At the rev-vdW-DF2 level, TiCl4 adsorbed on bare Pt(111) (coverage 0.94 per nm², intact) shows a shortest adsorbate–surface Ti–Pt distance of 2.38 Å.